When Rh3IrSn4 (Pm, no. 6) is calculated with r2SCAN, the ρλ figure of merit along the worst transport axis is 29.5 ×10⁻¹⁶ Ω m².